Simulation summary

r2SCAN predicts that a Sn-on-Te substitution in moncheite (platinum ditelluride) (2.78% Sn) has a cell length a of 4.052 Å, a length of lattice vector c of 5.458 Å, a ⟨dNN⟩ (dopant site, 3-fold coordination) of 2.732 Å and a volume change per atom of -0.706 %. HSE12 predicts that SnGeO4 (001) (C2/m) (14.8 Å film) has an E_vac − E_CBM of 5.23 eV. r2SCAN gives the (110) surface of FeNi5 (P4/mmm) (3.5 Å film) a WF of 4.85 eV. PBEsol gives a Sn-on-Mg substitution in SrMgIn2Al (I-4m2) (1 in 5) a substitution energy E_sub of 0.38 eV. LDA predicts that Sc substituting for Ti in TiRuPtAl (P4mm) (1 in 8) (remark: doubtful: it includes the strain energy of another functional's geometry) has a substitution energy E_sub of -0.43 eV. BEEF-vdW gives Au3In5Sb (Imm2) an electronic density of states near the Fermi level (within about 0.2 eV) of 0.369 states/eV per atom. HSE06 predicts that a neutral Ag vacancy in AgInBi (F-43m) (24-atom cell, from the pure elements) (remark: doubtful: it includes the strain energy of another functional's geometry) has an energy of formation of 0.12 eV. HSE06 gives TiTa2Ru4Al (11-20) (R-3m) (6.5 Å film) a WF of 4.68 eV. HLE17 gives LaNiAl4Ge2 (R-3m) (remark: doubtful: the average over energy may be far from the value at the Fermi level itself, and can even change the other way) an electronic density of states near the Fermi level (within about 0.4 eV) of 0.379 states/eV per atom. vdW-DF3-opt1 gives a neutral Hf-on-Ta antisite in Hf2TiTaN (P4/mmm) (30-atom cell) an electronic density of states near the Fermi level (within about 0.4 eV) of 0.789 states/eV per atom. r2SCAN predicts that a neutral vacant O site (next to 1 U) in a sheet of uranyl metaborate (27-atom cell, from the pure elements) (remark: doubtful: it includes the strain energy of another functional's geometry) has an energy of formation of 3.98 eV. PBEsol gives CaRuIrSi2 (I-4m2) a bulk modulus B0 of 142 GPa. PET-OMAD-S (machine-learned potential) predicts that Cd3Hg2SeTe4 (11-20) (R3m) (4.5 Å film) has a surface energy of 0.19 J m-2. AM05 gives a neutral Zr self-interstitial in Zr3TiWSi3 (P-6c2) (32-atom cell, from the pure elements) (remark: doubtful: it includes the strain energy of another functional's geometry) an energy of formation of 3.28 eV. PBEsol predicts that a Li-on-Hg substitution (site 2 of 3) in Hg3Zn2Se5 (Cm) (1 in 9) (remark: doubtful) has a substitution energy E_sub of -1.09 eV. PBEsol predicts that a free-standing 2D crystal of ScSCl (Pmmn) (1 layer) has a computed min. direct gap of 2.060 eV. HISS predicts that Mo3ReS6Se2 (Imm2) has an electronic density of states near the Fermi level (within about 0.4 eV) of 0.174 states/eV per atom. HSE06 predicts that NbTi2Te5Se (Cm) has an electronic density of states near the Fermi level (within about 0.4 eV) of 0.412 states/eV per atom. r2SCAN predicts that a neutral vacant B site (site 3 of 7) in B7P4AsSb2 (Cm) (42-atom cell) has an average displacement of first-nearest-neighbor atoms away from the defect site of -0.062 Å and a maximum change in position of a host atom of 0.395 Å. r2SCAN predicts that TiPtGa (P63/mmc) has a formation energy per atom of -0.90 eV per atom. r2SCAN+SOC predicts that TiNb2Mo3 (Amm2) has an electronic density of states near the Fermi level (within about 0.2 eV) of 0.961 states/eV per atom. r2SCAN gives a (001) film of MgZrSn (about 8 Å thick (on the ordered crystal's own axes), with Ge for the outermost Sn) a WF of 4.04 eV. r2SCAN+D3(BJ) gives a neutral vacant N site (next to 1 Mo, 4 Ti and 1 Zr) in Zr2Ti4MoN7 (P-1) (42-atom cell) (remark: doubtful: the cells may differ in a second way, such as a distortion that only some of them made, so their differences needn't come from the stated change) an electronic density of states near the Fermi level (within about 0.4 eV) of 0.390 states/eV per atom. PBEsol predicts that mcbirneyite (copper(II) orthovanadate) has an electronic density of states near the Fermi level (within about 0.4 eV) of 0.319 states/eV per atom, a near-EF spin polarization of -37.27 % and a largest atomic spin magnetic moment of 0.505 μ_B. r2SCAN predicts that LaBi3 (100) (I4/mmm) (4.7 Å film) has a computed VBM–CBM gap of 0.00 eV. r2SCAN gives N substituting for O (site 3 of 3) in Na2TeO3 (P21/c) (1 in 24) a substitution energy E_sub of 5.05 eV. MACE-MPA-0 (machine-learned potential) predicts that CoPd8 (I4/mmm) has an elastic stiffness coefficient c44 of 87.87 GPa, a νH of 0.337, a speed of sound (longitudinal, polycrystalline) of 4.521 km/s, an isotropic aggregate VS of 2.240 km/s and a Debye temperature (elastic) of 303.2 K. EAM (force field) predicts that Ag3Cu4 (Fmmm) has an average volume per atom of 14.5 Å^3/atom. r2SCAN predicts that In2AlNP2 (Imm2) has a computed min. direct gap of 0.365 eV. N12 predicts that a free-standing 2D crystal of Hf3PtSe8 (C2/m) (2 layers) has an E_vac − E_CBM of 4.57 eV. PBEsol gives Sc2SiGeO7 (P21) a formation energy per atom of -2.94 eV per atom. PET-OMat-S+D3(BJ) (machine-learned potential) predicts that a N-on-S substitution (site 7 of 7) in MgZn6S7 (R3m) (1 in 21) has a substitution energy E_sub of 2.30 eV.